First-principles data

compound  symmetry  method  remark  result
PbDyCuSe3  Pnma  r2SCAN  4f moments left out  magnetization M 0.0 μ_B/atom
titanium trisulphide  P2$_1$/m  r2SCAN+D4  -  B$_0$ 41 GPa
P2 S6 Ti1(111) surface  Fdd2  r2SCAN+rVV10  may be polar  surface energy 0.3 J m⁻²
Ca1 O5 Te2  P2$_1$/c  r2SCAN+rVV10  -  magnetization M 0.0 μ_B/atom